Al(CH<sub>3</sub>)<sub>2</sub>Cl adsorbed on Al/Cu-terminated θ-CuAl<sub>2</sub>(101) by detailed balance with unit sticking on optB88-vdW//rev-vdW-DF2 (remark: the same calculation in rev-vdW-DF2 missed its lab check on binding energies) -> log10 of the desorption rate constant in s⁻¹ (200 °C) 3.8, log10 of the desorption rate constant in s⁻¹ (300 °C) 6.0, log10 of the desorption rate constant in s⁻¹ (400 °C) 7.6
HN(CH<sub>3</sub>)<sub>2</sub> on the Al-terminated (100) surface of NiAl by detailed balance with unit sticking on r²SCAN+rVV10//rev-vdW-DF2 (remark: the same calculation in rev-vdW-DF2 missed its lab check on binding energies) -> log10 of the desorption rate constant in s⁻¹ (200 °C) 1.9, log10 of the desorption rate constant in s⁻¹ (300 °C) 4.5, log10 of the desorption rate constant in s⁻¹ (400 °C) 6.3
surface-bound SiH<sub>3</sub>F on (210)-oriented HfSi (silicon termination, axial lengths b < c < a) by detailed balance with unit sticking on rev-vdW-DF2 (remark: this method missed its lab check on binding energies) -> log10 of the desorption rate constant in s⁻¹ (200 °C) 2.3, log10 of the desorption rate constant in s⁻¹ (300 °C) 4.8, log10 of the desorption rate constant in s⁻¹ (400 °C) 6.5